{"formula": "IrRb2N2", "sg": "No. 164", "case": "(11-20) surface", "xc": "DFT (r2SCAN)", "E_vac − E_F [eV]": 2.26}
{"formula": "tetragonal Nb5Ge3", "case": "(0 0 1) surface", "xc": "DFT (r2SCAN)", "E_vac − E_F [eV]": 3.78}
{"formula": "Nb2Ti2SrO6", "sg": "No. 123", "case": "(1 0 1) surface", "xc": "DFT (r2SCAN)", "E_vac − E_F [eV]": 3.21}
{"formula": "Ag3Pd6Ge", "sg": "No. 11", "case": "(3 1 -1) surface", "xc": "DFT (r2SCAN)", "E_vac − E_F [eV]": 4.80}
{"formula": "ordered Mg0.5Cd0.5Ag", "sg": "No. 225", "case": "(3 1 1) surface", "xc": "DFT (r2SCAN)", "E_vac − E_F [eV]": 3.96}
{"formula": "Pt8Ca2Si", "sg": "No. 38", "case": "(1 4 0) surface", "xc": "DFT (r2SCAN)", "E_vac − E_F [eV]": 4.66}
{"formula": "GaTi2Si3", "sg": "No. 5", "case": "(1 0 0) surface", "xc": "DFT (r2SCAN)", "E_vac − E_F [eV]": 4.02}
{"formula": "Hf2NbAl", "sg": "Cmcm", "case": "(111) surface", "xc": "DFT (r2SCAN)", "E_vac − E_F [eV]": 3.68}
{"formula": "GaCo4Fe3", "sg": "No. 166", "case": "(01-15) surface", "xc": "DFT (r2SCAN)", "E_vac − E_F [eV]": 4.27}
{"formula": "Ga9Ru2Y3", "sg": "No. 71", "case": "(1 2 3) surface", "xc": "DFT (r2SCAN)", "E_vac − E_F [eV]": 4.06}
{"formula": "Ir4Tc", "sg": "No. 87", "case": "(1 2 1) surface", "xc": "DFT (r2SCAN)", "E_vac − E_F [eV]": 5.37}
{"formula": "Pd8Co3", "sg": "No. 12", "case": "(1 1 2) surface", "xc": "DFT (r2SCAN)", "E_vac − E_F [eV]": 4.77}
{"formula": "ZrHf2N", "sg": "No. 194", "case": "(10-13) surface", "xc": "DFT (r2SCAN)", "E_vac − E_F [eV]": 3.98}
{"formula": "Au3Ni", "sg": "No. 123", "case": "(1 0 2) surface", "xc": "r²SCAN+rVV10", "E_vac − E_F [eV]": 5.12}
{"formula": "hexagonal Co3N", "case": "(11-21) surface", "xc": "DFT (r2SCAN)", "E_vac − E_F [eV]": 4.88}
{"formula": "Pd2Se3", "sg": "Pbcn", "case": "(010) surface", "xc": "r²SCAN+rVV10", "E_vac − E_F [eV]": 5.26}
{"formula": "Al3Sc7", "sg": "No. 71", "case": "(1 0 5) surface", "xc": "DFT (PBEsol)", "E_vac − E_F [eV]": 3.79}
{"formula": "trigonal BaSi2", "case": "(11-22) surface", "xc": "DFT (r2SCAN)", "E_vac − E_F [eV]": 2.97}
{"formula": "Y2LaGe4", "sg": "No. 71", "case": "(1 1 2) surface", "xc": "DFT (r2SCAN)", "E_vac − E_F [eV]": 3.73}
{"formula": "Sc2SiS", "sg": "No. 141", "case": "(0 0 1) surface", "xc": "DFT (r2SCAN)", "E_vac − E_F [eV]": 4.17}
{"formula": "Al3Cr", "sg": "No. 139", "case": "(1 1 0) surface", "xc": "DFT (r2SCAN)", "E_vac − E_F [eV]": 4.36}
{"formula": "Ta5N6", "sg": "No. 193", "case": "(11-22) surface", "xc": "DFT (PBEsol)", "E_vac − E_F [eV]": 4.21}
{"formula": "Ca2LaGeN", "sg": "P4/mmm", "case": "(100) surface", "xc": "DFT (r2SCAN)", "E_vac − E_F [eV]": 1.78}
{"formula": "HfMnCuS4", "sg": "No. 74", "case": "(0 1 1) surface", "xc": "DFT (r2SCAN)", "E_vac − E_F [eV]": 4.85}